First-principles data

When Ba2GaFe3O8 [P3, No. 143] is calculated with HISS (remark: not the ground state), the net magnetization is 1.07 μ_B/atom.
When CoNiF5 [C2/c, No. 15] is calculated with PBE+U, the net magnetization is 0.29 μ_B/atom.
We ran r²SCAN on La2FeAlO6 [C2/m, No. 12] (+3% biaxial strain in (001), no Poisson relaxation) and found that its net magnetization is 0.50 μ_B/atom.
When AgFe2SbTe4 [Aem2, No. 39] is calculated with LDA, the net magnetization is 0.03 μ_B/atom.
When HfFe2O [Cmmm, No. 65] (FM configuration) is calculated with r²SCAN, the net magnetization is 1.41 μ_B/atom.
We ran HSE06 on ZnMnAsO [P4/nmm, No. 129] (FM configuration) and found that its net magnetization is 1.11 μ_B/atom.
We ran LDA on Mn4Fe2GaSn [Pmmm] and found that its net magnetization is 1.40 μ_B/atom.
We ran OFR2 on MnB4 [Immm, No. 71] and found that its net magnetization is 0.12 μ_B/atom.